With r²SCAN+D3(BJ), we obtain for orthorhombic Ca2BiSbSe4F2 (space group #74) a mixing energy relative to CaBiSe2F and CaSbSe2F in the P4/nmm structure of 3.702 meV per atom.